First-principles data

crystal & case & method & remark & adsorption Gibbs free energy ΔG$_{ads}$(T, p) at T = 200 °C and p = 10 Pa, harmonic approximation [eV] & adsorption Gibbs free energy ΔG$_{ads}$(T, p) at T = 300 °C and p = 10 Pa, harmonic approximation [eV] & adsorption Gibbs free energy ΔG$_{ads}$(T, p) at T = 400 °C and p = 10 Pa, harmonic approximation [eV] \\
\hline
Al(CH3CH(CH2)CH3)2(dmap) adsorbed on Al-terminated Ni2Al3(10-11) & dmap: 1-dimethylamino-2-propoxide & r2SCAN+rVV10//rev-vdW-DF2 & the same calculation in rev-vdW-DF2 missed its lab check on binding energies & -0.53 & -0.21 & 0.10 \\
AlCpCl2 adsorbed on Al/Cu-terminated η2-CuAl(001) (axes b < c < a) & - & optB88-vdW//rev-vdW-DF2 & the same calculation in rev-vdW-DF2 missed its lab check on binding energies & -1.06 & -0.79 & -0.53 \\
HCN surface species on a NiAl(100) slab with aluminum termination & - & optB88-vdW//rev-vdW-DF2 & the same calculation in rev-vdW-DF2 missed its lab check on binding energies & -1.26 & -1.00 & -0.74 \\
CH4 adsorbed on Al/Cu-terminated θ-CuAl2(101) & - & optB88-vdW//rev-vdW-DF2 & the same calculation in rev-vdW-DF2 missed its lab check on binding energies & 0.62 & 0.77 & 0.91 \\